Crystal	Symmetry	Case	Functional	Nearest-neighbour H–Te distance, charge state +1 [angstrom]	Nearest-neighbour H–Sb distance, charge state -1 [angstrom]
BiSbTe₃	P2/m, monoclinic	interstitial H, chemically ordered alloy	DD-RSH-CAM	1.89	1.74